[r2SCAN] As vacancy close to the interface between Al2O3 and the As-terminated In0.5Ga0.5As(001) surface, 9.7 Å into the In0.5Ga0.5As from interface 1, the upper As-terminated (001) face of In0.5Ga0.5As against Al2O3, site bonded to 2 Ga + 2 In (remark: one site in one model; one charge is only metastable; not converged with the cell's size; the same calculation in HSE06 missed its lab check): (+1/-1) charge transition level above the VBM of In0.5Ga0.5As = 0.45 eV, (0/-1) charge transition level above the VBM of In0.5Ga0.5As = 0.42 eV, (-1/-2) charge transition level above the VBM of In0.5Ga0.5As = 0.84 eV
[HISS] In vacancy near the interface of pseudomorphic In0.5Ga0.5As on InP(001), distance from interface 1 into In0.5Ga0.5As = 2.2 Å, 4 bonds to As (remark: one site in one model; a metastable level in HSE06; the defect moves or rebonds away from this site; the same calculation in HSE06 missed its lab check): (+3/+2) charge transition level above the VBM of In0.5Ga0.5As = 0.36 eV